{"formula": "(100)-oriented Al2Cd surface", "sg": "Immm", "case": "13.0 Å film", "xc": "RPBE", "workfunction [eV]": 3.6}